Computed values

When a surface Ir atom (bonded to H and 9 Ir, and to C of the adsorbate; level with the adsorbate-free surface's top heavy atom) beside reacted BMe3 (split into C2H6B (on Ir) and CH3 (on Ir)) on adsorbate-free Ir(111) (adsorbed at a surface density of 0.98 × 10¹⁴ per cm²) is calculated with r²SCAN ΔSCF on r²SCAN+rVV10 geometries (remark: its lab check passed, but had no case like this; other products may be lower), the Ir 4f7/2 binding energy (referenced to the Fermi level, calibrated to one measured line) is 60.66 eV, the XPS chemical shift of Ir 4f7/2 from the substrate component is -0.15 eV, the Ir 4f7/2 XPS shift due to initial-state effects, measured from the substrate's own peak is -0.22 eV and the final-state component of the Ir 4f7/2 CLS (referenced to the substrate line) is 0.07 eV.